Simulation summary

PET-OMat-S (machine-learned potential) predicts that orthorhombic Co4 Ge1 In3 (Pmmm, no. 47) has a Voigt–Reuss–Hill shear modulus of 44.07 GPa, a VRH-averaged elastic modulus E of 117.9 GPa, a maximum phonon frequency at Γ (simulation cell) of 256.2 cm^-1, a Poisson's ratio (Hill) of 0.338, an aggregate compressional wave velocity V_P of 4.414 km/s and a shear sound speed (polycrystalline) of 2.184 km/s.
GAM gives Li3AsO4 (I-42m) a Voigt–Reuss–Hill shear modulus of 37.62 GPa, a VRH-averaged elastic modulus E of 94.02 GPa, an elastic stiffness coefficient c11 of 94.97 GPa, an elastic stiffness coefficient c12 of 41.83 GPa and an elastic stiffness coefficient c13 of 50.22 GPa.
EAM (force field) gives W2Ag (Fmmm) a Voigt–Reuss–Hill shear modulus of 82.66 GPa, a VRH-averaged elastic modulus E of 218.3 GPa, a Poisson's ratio (Hill) of 0.320, an aggregate compressional wave velocity V_P of 4.473 km/s, a shear sound speed (polycrystalline) of 2.299 km/s and a Debye temperature derived from elastic moduli of 299.1 K.
SevenNet-l3i5 (machine-learned potential) gives tetragonal Cu1 In1 Ti2 (P4/mmm, no. 123) a Voigt–Reuss–Hill shear modulus of 36.18 GPa, a VRH-averaged elastic modulus E of 97.67 GPa, an elastic stiffness coefficient c11 of 130.6 GPa, an elastic stiffness coefficient c12 of 91.60 GPa, an elastic stiffness coefficient c13 of 96.97 GPa and an elastic stiffness coefficient c33 of 147.1 GPa.
GFN1-xTB (tight binding) gives Pd7Al (Fm-3m) a Voigt–Reuss–Hill shear modulus of 21.01 GPa, a VRH-averaged elastic modulus E of 60.03 GPa, an elastic stiffness coefficient c11 of 155.6 GPa, an elastic stiffness coefficient c12 of 133.2 GPa, an elastic stiffness coefficient c44 of 32.02 GPa and a Poisson's ratio (Hill) of 0.429.
DFT-PBEsol predicts that monoclinic Hg4 Se1 Te3 (Pm, no. 6) has a Voigt–Reuss–Hill shear modulus of 13.24 GPa, a VRH-averaged elastic modulus E of 36.04 GPa, a Poisson's ratio (Hill) of 0.361, an aggregate compressional wave velocity V_P of 2.770 km/s, a shear sound speed (polycrystalline) of 1.292 km/s and a Debye temperature derived from elastic moduli of 134.9 K.
PET-OMAD-S (machine-learned potential) predicts that zircon-type yttrium arsenate has a Voigt–Reuss–Hill shear modulus of 56.66 GPa, a VRH-averaged elastic modulus E of 148.8 GPa, an elastic stiffness coefficient c11 of 232.2 GPa, an elastic stiffness coefficient c12 of 44.14 GPa, an elastic stiffness coefficient c13 of 90.84 GPa and an elastic stiffness coefficient c33 of 307.7 GPa.
PET-OMat-S (machine-learned potential) predicts that trigonal Bi1 In4 P2 Sb1 (P3m1, no. 156) has a Voigt–Reuss–Hill shear modulus of 17.28 GPa, a VRH-averaged elastic modulus E of 45.49 GPa, an elastic stiffness coefficient c11 of 63.98 GPa, an elastic stiffness coefficient c12 of 30.51 GPa, an elastic stiffness coefficient c13 of 25.35 GPa and an elastic stiffness coefficient c33 of 82.39 GPa.